Computed values

Q: What does GGA-PBEsol give for neutral antisite Al on the In sublattice in In4Ga3AlSe8 in No. 111 (32-atom simulation cell)?
A: The density of states within about 0.4 eV of the Fermi energy is 0.126 states/eV per atom.

Task: estimate the HSEsol result for the neutral Zn vacancy (14-fold site) in Au3AgZn4 in No. 166 (32-atom simulation cell).
Answer: density of states within about 0.4 eV of the Fermi energy 0.213 states/eV per atom

Task: estimate the GGA-PBEsol result for La2ScTiO6 in No. 14.
Answer: density of states within about 0.4 eV of the Fermi energy 0.361 states/eV per atom, spin polarisation near the Fermi level 49.87 %, Voigt–Reuss–Hill shear modulus 74.21 GPa, Young's modulus (Voigt–Reuss–Hill average) 194.9 GPa, largest atomic spin magnetic moment 0.510 μB and Poisson's ratio ν_H in the Hill approximation 0.313

Q: What does r2SCAN+SOC give for ZrRuSi in No. 9?
A: The density of states within about 0.4 eV of the Fermi energy is 0.378 states/eV per atom.

Task: estimate the optB86b-vdW result for gamma-pentaniobium trisilicide.
Answer: density of states within about 0.4 eV of the Fermi energy 0.718 states/eV per atom

Q: What does GGA-PBEsol give for Sc2Ir3RuAs4 in No. 21?
A: The density of states within about 0.4 eV of the Fermi energy is 0.520 states/eV per atom.

Task: estimate the r²SCAN result for Hf on the Sc site in BaScO3 in No. 221 (substituted fraction x = 1/8).
Answer: density of states within about 0.4 eV of the Fermi energy 0.938 states/eV per atom

Q: What does HISS give for Mg substituting for Nb in Nb3Te4 in P63/m (1 in 18)?
A: The density of states within about 0.4 eV of the Fermi energy is 0.175 states/eV per atom.

Q: What does vdW-DF3-opt2 give for S on the Te site in Sc2SbTe in No. 123 (substituted fraction x = 1/8) (remark: doubtful)?
A: The density of states within about 0.4 eV of the Fermi energy is 0.496 states/eV per atom.

Q: What does MS-B86bl give for Sn substituting for In (site 2 of 3) in Cu2In3Ga in P-4m2 (1 in 12)?
A: The density of states within about 0.4 eV of the Fermi energy is 0.309 states/eV per atom.

Q: What does vdW-DF3-opt2 give for PdAuAgIn in No. 119?
A: The density of states within about 0.4 eV of the Fermi energy is 0.361 states/eV per atom.

Q: What does GGA-PBEsol give for MnAu7In2Sb2 in No. 139 (remark: not the ground state)?
A: The density of states within about 0.4 eV of the Fermi energy is 0.450 states/eV per atom, the spin polarisation near the Fermi level is -12.65 % and the largest atomic spin magnetic moment is 4.189 μB.